| Compound | Space group | System | Theory | Remark | Result |
|---|---|---|---|---|---|
| 4H-SiC | P63mc | Ti on Si's site next to interstitial C, 4H polytype, charge +2, Cs symmetry, local vibrational mode: the highest of 2, mainly a stretch of C-C | r²SCAN | - | share of the mode's kinetic energy (on a C 1.27 Å from the defect's C) 0.53; share of the mode's kinetic energy (on the defect's C) 0.47; angle of the motion from the c axis (for the defect's C) 60 degrees |
| monoclinic HfO2 | - | C–vacancy complex (C_O–Va_O), charge +4, at a 4-fold site of O and a 3-fold site of O, C1 symmetry, local vibrational mode: the only one | r²SCAN | - | share of the mode's kinetic energy (on the defect's C) 0.76; share of the mode's kinetic energy (on an O 1.50 Å from the defect's C, the higher in share of 2 such) 0.11; share of the mode's kinetic energy (on an O 1.50 Å from the defect's C, the lower in share of 2 such) 0.11 |
| Si | - | B–Cu complex (B_Si–Cu_i), charge 0, C3v symmetry, local vibrational mode: the only one found about its light atoms | r²SCAN | further local modes may be missing | share of the mode's kinetic energy (on the defect's B) 0.88; share of the mode's kinetic energy (on a Si 2.06 Å from the defect's B) 0.09; angle of the motion from a ⟨111⟩ direction (for the defect's B) 0 degrees |
| α-quartz O2Si | - | P–H complex (P_Si–H_i), charge 0, C1 symmetry, local vibrational mode: the 3rd highest of 6, a bend or wag of H across its bond to P | r²SCAN | may lie within the host's longitudinal optical band | share of the mode's kinetic energy (on the defect's H) 0.83; share of the mode's kinetic energy (on an O 1.60 Å from the defect's P, the higher in share of 2 such) 0.09; share of the mode's kinetic energy (on an O 1.60 Å from the defect's P, the lower in share of 2 such) 0.03; angle of the motion from the c axis (for the defect's H) 73 degrees |
| monoclinic O2Zr | P21/c, no. 14 | C–H complex (C_O–H_i), charge +3, at a 3-fold site of O, C1 symmetry, local vibrational mode: the 3rd highest of 5, a bend or wag of H across its bond to C | r²SCAN | - | share of the mode's kinetic energy (on the defect's H) 0.75; share of the mode's kinetic energy (on the defect's C) 0.16; share of the mode's kinetic energy (on an O 1.46 Å from the defect's C) 0.06; share of the mode's kinetic energy (on an O 1.44 Å from the defect's C) 0.02 |
| GaN | - | As–H complex (As_N–H_i), charge -1, Cs symmetry, local vibrational mode: the 2nd highest of 3 | r²SCAN | - | share of the mode's kinetic energy (on the defect's H) 0.95; angle of the motion from the c axis (for the defect's H) 89 degrees |
| corundum (Al2O3) | - | H interstitial, charge +1, C1 symmetry, local vibrational mode: the 2nd highest of 3, a bend or wag of H across its bond to O | r²SCAN | - | share of the mode's kinetic energy (on the defect's H) 0.95; angle of the motion from the c axis (for the defect's H) 53 degrees |
| β-N4Si3 | - | Ge–Si complex (Ge_Si–Si_N), charge +3, Cs symmetry, local vibrational mode: the highest of 4, mainly a stretch of N-Si | r²SCAN | may lie within the host's longitudinal optical band | share of the mode's kinetic energy (on an N 1.66 Å from the defect's Si) 0.66; share of the mode's kinetic energy (on the defect's Si) 0.13 |